HSE06 on r2SCAN geometries gives a Ga atom (neighbours O at 1.81, 1.85 and 1.86 Å; H at 1.62 Å; nearest metal Ga at 2.95 Å; 1.62 Å from the defect) at an O vacancy holding two H (charge 0; as two H on metals; the missing O was bonded to 3 Ga and 1 Zn; nearest metals Ga at 1.7 Å, Ga at 2.0 Å, Ga at 2.4 Å, Zn at 2.7 Å and Ga at 3.5 Å) in non-crystalline In–Ga–Zn oxide with [In]:[Ga]:[Zn] = 1:4:1 (remark: such values missed their lab check; a learned potential made the glass) a ⁷¹Ga quadrupole coupling constant (C_Q) of -17.8 MHz and an asymmetry parameter η of the electric field gradient tensor of 0.64.